Computed values

hydroxylated (1̄11) surface of monoclinic HfO₂ (2.3 terminal OH/nm², 2.3 bridging OH/nm², 2.3 H₂O/nm²), surface O atom (bonded to H and Hf, and to Hf of the adsorbate; accepting an H bond from O; 0.3 Å below the adsorbate-free surface's top heavy atom) beside intact adsorbed Hf(NEtMe)4, coverage 0.76 per nm² by PBEsol ΔSCF on r2SCAN+rVV10 geometries (remark: its lab check passed, but had no case like this; at best metastable, as a reacted form is lower; a bond of the surface opens) → BE(O 1s) relative to E_vac of the surface prior to adsorption (single-line experimental calibration) 536.00 eV, ΔBE(O 1s) vs. the substrate peak 1.12 eV
a-SiO₂ (4.1 OH/nm²), O atom (bonded to C and Hf; accepting an H bond from O; one of 4 alike) of intact adsorbed Hf(OiPr)4, coverage 0.34 per nm² by PBEsol ΔSCF on r2SCAN+rVV10 geometries (remark: its lab check passed, but had no case like this; one small patch, and a learned potential made the glass; the surface is metastable, as it has a lower form; at best metastable, as a reacted form is lower) → BE(O 1s) relative to E_vac of the surface prior to adsorption (single-line experimental calibration) 536.48 eV, ΔBE(O 1s) vs. the substrate peak -1.69 eV